Simulation summary

Q: What does r²SCAN give for neutral Pb_{i} in Ba3 O9 Pb1 Ti2 (P-3m1, #164) (30-atom cell, from the pure elements)?
A: The formation energy E_f is 6.4 eV.